## Hf3ZrZn2In5 in Pm
rVV10 results
remark: doubtful: it includes the strain energy of another functional's geometry
mixing enthalpy with respect to P2/m Zr4Zn2In5 and P2/m Hf4Zn2In5: 2.359 meV atom⁻¹